Simulation summary

Ru2Al7 (P-31m); DFT (PBEsol); lowest optical phonon frequency at Γ (imaginary shown as negative): 142.6 cm-1; c-axis ρ$_e$-ph at 300 K: 19.43 μΩ-cm; electronic mean free path ℓ at 300 K: 5.925 nm
AlBN$_2$ (Pmc2$_1$, #26); HSE06+BSE; lowest direct exciton binding energy: 0.376 eV; lowest dipole-allowed exciton energy: 5.667 eV; refractive index at 589 nm including excitonic effects: 2.202